Crystal; Symmetry; Case; Theory; Remark; Result
WRhCoCu; F4̄3m; -; r2SCAN; doubtful: the cell is unstable against strain in DFT; "Voigt–Reuss–Hill shear modulus 43.13 GPa; polycrystalline Young's modulus (Hill) 122.2 GPa; c11 253.2 GPa; c12 241.7 GPa; c44 117.8 GPa; Poisson's ratio (Hill) 0.417"
Ti₄PbC₃; P6₃/mmc; -; PBEsol; -; density of states N(E) averaged over approximately EF ± 0.4 eV 0.328 states/eV per atom
MgCu₂F₈; I422; -; HSE06; -; formation energy -1.93 eV atom⁻¹
BaVO2H; P4/mmm; on the lattice of SrVO2H; PBEsol+DMFT; -; "largest persistent d-electron local moment in the paramagnet 1.828 μ_B; largest instantaneous d-electron local moment 2.197 μ_B; mass enhancement factor 5.841"
LaInH₆; R3̄m; -; r2SCAN; doubtful: the cell is unstable against strain in DFT; "c11 92.06 GPa; c12 51.04 GPa; c13 29.71 GPa; c33 83.78 GPa; c44 5.59 GPa"
FeCo₂PdNi₄; P4̄m2; -; EAM (force field); -; bulk modulus K 160 GPa
TiSi₂O₆; C2; under uniaxial strain of +3.6% in the [010] direction, other dimensions fixed; rSCAN; -; hole effective mass mh* harmonically averaged over directions 2.808 m₀
PtAu₄In; P6̄m2; -; LDA; -; calculated Eg 0.00 eV
Cd3Zn2Te4Se; Cm; -; PBEsol; -; me* 0.06 m₀
Cu₂CdSiS₄; I4̄2m; -; PET-OMAD-S (machine-learned potential); without LO-TO splitting; ω_max(Γ) 504 1/cm
K2SnAs2; Ibam; -; PBEsol; -; calculated lowest direct bandgap 1.074 eV
Sc₂SnSe; Cmcm; -; PET-MAD-S 1.6 (machine-learned potential); -; V/N 22.4 Å³/atom